Calculated properties

According to DFT-r2SCAN, Pd2Y7Te2 (space group Imm2, #44) has a volume of 27.7 Å³/atom.
At the r2SCAN+U level, Ta2NiO6 (space group P321, #150) shows a volume dependence of the magnetic moment, ∂ln m/∂ln V of 0.03 and a modulus of hydrostatic compression of 226 GPa.
According to DFT-r2SCAN, Sc6P5Se (space group C2/m, #12) has a D(EF) of 0.17 per eV per atom.
At the r2SCAN+rVV10 level, SnHBr3 (space group P21/c, #14) shows a ⟨q_Bader⟩(Sn) of 1.19 e, a ⟨q_Bader⟩(H) of 0.20 e and a ⟨q_Bader⟩(Br) of -0.46 e.